Calculated properties

Compound  System  Method  Remark  Result
gallium mononitride  In replacing Ga paired with an interstitial F atom, charge-state-specific ground-state geometry  HSE06  not checked against measurements  V_rel (q = -1, EF = VBM) 14.9 Å^3; charge-state -1 relaxation volume, Fermi level pinned to the conduction band edge 8.8 Å^3; strain derivative of the defect formation energy, dE_f/dε, for biaxial tension in the (001) plane, q = -1, EF at the VBM -272 meV/%; minimum ∂E_form/∂ε over orientations, uniaxial tension along [100] with lateral relaxation, charge state -1, Fermi level at Ev -99 meV/%; upper limit over orientations of the formation energy vs. tensile strain slope, uniaxial stress along [100], charge -1, Fermi energy at the valence band edge -89 meV/%
Co interstitial in hydrogenated amorphous silicon carbonitride (a-SiCN:H, 21 at.% H)  most stable site in each amorphous cell, cell-averaged  r2SCAN  not checked against measurements; the glass is a bond-switching model; the guest binds to a flaw of the glass in some cells; inside a band  charge-state transition level (+3/+2) referenced to the VBM -0.49 eV